Computed values

Cr₃Si₂O₇ (space group P3̄m1) was studied in r²SCAN+U, where its largest local moment equals 2.80 Bohr magnetons, its net magnetization equals 0.00 T and its min(E_non-FM) − E_FM equals -270 meV per magnetic atom.